Task: estimate the r2SCAN result for Sc<sub>2</sub>Pd<sub>2</sub>Zn in Immm.
Answer: DOS at E<sub>F</sub> 0.63 per eV per atom

Task: estimate the r²SCAN+rVV10 shifted to the HSE06 gap result for Rb5SbO4Cl2 in Amm2.
Answer: RI (long-wavelength limit) 1.62, electronic contribution to the dielectric constant 2.62, refractive index at 589 nm 1.64, birefringence Δn at long wavelengths 0.006, birefringence value (Δn) at λ = 589 nm 0.007 and V<sub>d</sub> 40